Calculated properties

the reaction Al(C2H5)I* → AlI* + C2H5* on Al-terminated θ-CuAl2(001) by r²SCAN+rVV10//rev-vdW-DF2 (remark: this method puts whole depositions too far uphill) -> reaction energy with each species adsorbed separately 0.27 eV
amorphous InGaZnO4 (cooled at 3 K/ps), O atom (bonded to 1 In, 2 Ga and 1 Zn at 1.86 to 2.23 Å), defect-free, quenched sample 7 by DFT-r2SCAN (remark: such values missed their lab check; a learned potential made the glass; the sign means little, as η is near 1) -> ¹⁷O quadrupolar coupling constant C_Q 3.14 MHz, asymmetry parameter of the nuclear quadrupole interaction 0.95
Si, indium-arsenic pair (In_Si–As_Si), charge 0, atom: As with 3 Si at 2.39 Å and 1 In at 2.62 Å, part of the defect by PBEsol ΔSCF on r²SCAN geometries (remark: such values missed their lab check; one k-point can split like atoms by about 0.3 eV) -> As 3d core-level binding energy shift relative to substitutional As on the Si site in charge state +1 -0.71 eV
beta-Si3N4 [P63/m, No. 176], oxygen-for-nitrogen substitution, 3-fold Si-coordinated N site, mean distance 1.74 Å, total magnetic moment 1 μB for q = -2 and 0 μB for q = -3, metastable configuration for q = -2 by DFT-r2SCAN (remark: it has rearranged away from the named sites; one charge is never the lowest (negative U); such values missed their lab check) -> energy released on relaxing charge state -2 from the equilibrium geometry of charge state -3 to its own 0.91 eV, dimensionless Huang–Rhys coupling constant S for the defect relaxing in charge state -2 from its charge -3 geometry 15, effective phonon energy at charge -2, -2/-3 configuration coordinate 53 meV, energy released on relaxing charge state -3 from the equilibrium geometry of charge state -2 to its own 0.94 eV, dimensionless Huang–Rhys coupling constant S for the defect relaxing in charge state -3 from its charge -2 geometry 14, effective phonon energy at charge -3, -2/-3 configuration coordinate 58 meV
H/Si(001)-(2×1), reaction GeH2(g) + H* → GeH3* (insertion in a surface bond) at a surface Ge atom next to Si, 2.36 nm² supercell by r²SCAN+rVV10 (remark: not checked against measurements) -> E_a (relative to the adsorbed state) 0.15 eV, E_TS − E(separated reactants) -0.92 eV, activation energy of the reverse reaction 1.47 eV
clean RuAl(110), surface Al atom (bonded to 6 Ru and 4 Al, and to C of the adsorbate; level with the adsorbate-free surface's top heavy atom) beside intact adsorbed CH3, 1.00 nm⁻² coverage by RPBE ΔSCF on r²SCAN+rVV10 geometries (remark: its lab check passed, but had no case like this) -> Al 2p3/2 chemical shift referenced to the substrate's own Al 2p3/2 line 0.49 eV
bare Mo(110) surface, reaction [C5H14NSi]* + TaCl5 → Cl* + [C5H14NSi]TaCl4* at a full inhibitor layer of (dimethylamino)trimethylsilane (bound by SiMe3(NMe2) → SiC5H14N* + ½ H2; 2.0 per nm²), in-plane cell area 1.54 nm², pressure of the gas 10 Pa by transition-state theory on optB88-vdW//r²SCAN+rVV10 (remark: not checked against measurements; an upper limit; with estimated vibrations) -> log10 of the fraction of impinging molecules that react at 400 °C -0.1
AlN, chromium-for-aluminum substitution by DFT-HSE06 (remark: less sure for a partly filled d or f shell; the host's gap may be too narrow; this method missed its lab check) -> (+/0) thermodynamic transition level above the valence band edge 2.49 eV, (+/0) thermodynamic transition level below the conduction band edge 3.11 eV, (0/-) thermodynamic transition level above the valence band edge 3.57 eV, (0/-) thermodynamic transition level below the conduction band edge 2.02 eV, (-/2-) thermodynamic transition level above the valence band edge 5.09 eV, (-/2-) thermodynamic transition level below the conduction band edge 0.51 eV
sapphire (Al2O3), interstitial aluminum, charge -2, spin 1/2, about C3 symmetry, nucleus: Al with 3 O at 1.89 Å, part of the defect and with the most spin by DFT-HSE06 (remark: the state is in doubt; the isotropic part lacks core polarization) -> smallest-magnitude principal value of the ²⁷Al hyperfine tensor 387 MHz, intermediate-magnitude principal value of the ²⁷Al hyperfine tensor 387 MHz, ²⁷Al principal hyperfine constant A_ii (largest in magnitude) 533 MHz
aqueous equilibrium [Bi(H2O)8]³⁺ + C6H5N3 ⇌ [Bi(C6H5N3)(H2O)8]³⁺, ligand, in any protonation state: benzotriazole by r²SCAN-D4/SMD//B3LYP-D4 with no outer waters (remark: the same calculation in ωB97M-V/SMD missed its lab check; the method's mean absolute error on like measurements is 8.8 log units) -> log₁₀ K_bind (25 °C) -2.2
hydroxylated (0001) surface of α-quartz SiO2 with 9.7 geminal silanol groups nm⁻², etch step (*O)2Si(OH)2 + HCl(g) → (*O)SiCl(OH)2 + *OH (HCl breaking the Si-O back bond), 1.44 nm² supercell by rev-vdW-DF2//r²SCAN+rVV10 (remark: not checked against measurements) -> adsorption energy before reaction (negative if bound) -0.22 eV, E(product) − E(separated reactants) 1.05 eV, E_rxn at the lowest-energy site found, separated reactants → product 0.42 eV
atomic H adsorbed on Si-terminated hexagonal MoSi2(10-11) by rev-vdW-DF2 -> shortest interfacial H–Si bond, adsorbate H to surface Si 1.62 Å, shortest interfacial H–Mo bond, adsorbate H to surface Mo 2.01 Å
Al3Zr [I4/mmm, No. 139], nickel-for-aluminum substitution, 4c sublattice of Al, Strukturbericht D0_23 by r²SCAN + defect scattering theory (remark: not checked against measurements; may not be converged with the cell's size) -> orientationally averaged specific residual resistivity (dilute limit) 13.7 μΩ cm per at.%, residual resistivity increase per at.% of defects along [100], dilute limit 9.53 μΩ cm per at.%, specific residual resistivity along the c axis (dilute limit) 22.2 μΩ cm per at.%
interstitial H atom near the interface of a SiO2 layer on Si(111), amorphous SiO2 layer, 5.3 Å away from interface 2, bonded to 1 oxygen when the charge is +1 and to 1 silicon when it is -1 by DFT-r2SCAN (remark: one site in one model; the same calculation in HSE06 missed its lab check) -> +1/-1 trap level above the silicon valence band edge 0.74 eV
SrNi12B6 [R-3m, No. 166] by DFT-r2SCAN -> a_hex 9.516 Å, c (hexagonal axes) 7.367 Å
monoclinic Hf0.25Zr0.75O2, space group P21/c, doped with barium (6.25% of cation sites) and containing 3.12% compensating oxygen vacancies, zero stress, one Zr23Hf7Ba2O62 special quasirandom structure (SQS) by r²SCAN+rVV10 -> monoclinic angle 98.4 °, volume per cation 35.24 Å³
bare Ru(0001) surface, tetrakis(dimethylamido)molybdenum adsorbed, surface cell area 1.01 nm² by optB88-vdW//r²SCAN+rVV10 (remark: not checked against measurements; crowded by its periodic images) -> energy change on adsorption of the intact molecule (negative if bound) -3.64 eV
RuBr2(CO)3 → RuBr(CO)3 + Br (gas phase) by B2GP-PLYP-D3(BJ)//ωB97X-D3(BJ) (remark: not checked against measurements) -> bond dissociation energy D_0 2.62 eV
TaBe12 [I4/mmm, No. 139] by DFT-r2SCAN -> length of lattice vector a 7.303 Å, c 4.194 Å; vs measured: a = 7.334, c = 4.267 Å (ThMn12 type)
gaseous BHF, name: fluorohydridoboron by CCSD(T)//ωB97X-D3(BJ) (remark: not checked against measurements) -> vertical IP 9.17 eV, vertical electron affinity EA_v 0.06 eV, adiabatic EA 0.34 eV, vertical photodetachment energy of the anion 0.65 eV
amorphous In-Ga-Zn oxide (In:Ga:Zn = 2:2:1), interstitial H (charge 0; as H on metal; nearest metals In at 2.3 Å, Ga at 2.3 Å, In at 2.4 Å, Ga at 2.4 Å and Ga at 2.9 Å) by LAK on r²SCAN geometries (remark: not checked against measurements; a learned potential made the glass; this form is never the stable one in HSE06) -> standard deviation of the full EPR spectrum due to In, Ga and H hyperfine splittings 30.7 mT, standard deviation of the full EPR spectrum due to In, Ga and H hyperfine splittings excluding the largest-contributing nucleus 22.2 mT, spin delocalization (participation ratio, fraction of the ~170-atom cell) 0.026
HF2⁻-induced splitting of Ge(SiH3)2F-SiH3 (SiGe model cluster) at its Ge–Si bond under aqueous conditions, extra explicit H2O: 3, etchant: 1 mol/L, pathway: direct, no adduct by r²SCAN-D4/SMD//B3LYP-D4 (remark: this method missed its lab check) -> Gibbs free energy of the reactant complex relative to the separated reactants at 25 °C 17.2 kJ mol⁻¹, Gibbs energy of the transition state relative to the separated reactants (Ge-F forms, Si-F forms, Ge-Si breaks and H transfer, 25 °C) 139.1 kJ/mol, Gibbs free energy of the product complex relative to the separated reactants at 25 °C -6.4 kJ mol⁻¹
reaction Ta(N(CH3)2)3(NH3)* → Ta(N(CH3)2)3* + NH3* on N-terminated ε-TaN(10-11) by harmonic transition-state theory on RPBE//rev-vdW-DF2 -> base-10 logarithm of the forward reaction rate constant in s⁻¹ at 200 °C 11.1, base-10 logarithm of the forward reaction rate constant in s⁻¹ at 300 °C 11.6, base-10 logarithm of the forward reaction rate constant in s⁻¹ at 400 °C 12.0, log10 of the reverse rate constant in s⁻¹ at 300 °C, per site at unit coverages -1.7
substitutional Si on the C site near the SiO2/4H-SiC(11-20) interface, 0.3 Å into the 4H-SiC from interface 2, at a site bonded to 1 O + 3 Si by HISS (remark: one site in one model; includes a wider rearrangement of the stack; its depth differs with its charge; the same calculation in HSE06 missed its lab check) -> thermodynamic charge-state transition energy (+2/+1) measured from the valence band top of 4H-SiC 1.59 eV